DFT results

We ran HSE06 on r²SCAN geometries on GaP:C (F-43m, N_C = 7.7×10²⁰ cm⁻³, 3.12% of P sites) (periodically repeated neutral dopants, lattice constants fixed at the undoped r2SCAN values, no SOC) (remark: not checked against measurements) and found that its Fermi level below the valence band edge (undoped host with as many holes in jellium) is 0.223 eV.
We ran LAK on r²SCAN geometries on 3C-SiC (F-43m) with B on 1.56% of the Si sites (7.6×10²⁰ cm⁻³) (periodic array of neutral dopants, at the undoped r2SCAN lattice, no spin-orbit coupling) (remark: not checked against measurements) and found that its Fermi level below the valence band edge (undoped host with as many holes in rigid bands) is 0.099 eV and its density of states at the Fermi level (undoped host with as many holes in rigid bands) is 1.1e+22 per eV per cm³.
When 2H-MoS₂ (space group P63/mmc) with P replacing 1.56% of the S atoms (5.8×10²⁰ cm⁻³) (layered bulk, neutral dopants in a periodic supercell, undoped r2SCAN+rVV10 lattice parameters, without SOC) is calculated with r²SCAN on r²SCAN+rVV10 geometries (remark: not checked against measurements), the Fermi level below the valence band edge (undoped host with as many holes in rigid bands) is 0.321 eV and the density of states at the Fermi level (undoped host with as many holes in rigid bands) is 2.9e+21 per eV per cm³.
We ran r2SCAN on CdTe:Na (F-43m, N_Na = 9.0×10²⁰ cm⁻³, 6.25% of Cd sites) (periodically arranged neutral impurities, cell dimensions from r2SCAN+rVV10 for the undoped crystal, no spin-orbit interaction) (remark: not checked against measurements) and found that its Fermi level below the valence band edge (undoped host with as many holes in jellium) is 0.196 eV.